CrMnTiV in P4mm, Fe atom occupying a Mn lattice site, substituted fraction x = 1/8 by OFR2 => density of states within about 0.4 eV of the Fermi level 1.109 states/eV per atom
PdRh5Se8 in I-4m2, neutral Se-on-Rh antisite defect (4-fold site), 28 atoms per supercell by PBEsol => density of states within about 0.4 eV of the Fermi level 0.528 states/eV per atom